Sr2C2S (P4/nmm)
functional: HSE06
computed energy band gap: 2.88 eV

Rb₂PdAu₂C₄N₄ (P-1)
functional: r2SCANh
computed energy band gap: 2.44 eV

BeCr3O6 (Pmn21)
functional: HSE06
computed energy band gap: 1.78 eV

Lu₂CCl₂ (R-3m)
functional: HSE06 with spin-orbit coupling
computed energy band gap: 1.68 eV